Calculated properties

## YLuPdZnO6 (R3)
LDA results
remark: doubtful: it includes the strain energy of another functional's geometry
energy of mixing from Y2PdZnO6 and Lu2PdZnO6 in the R-3 structure: 0.910 meV/atom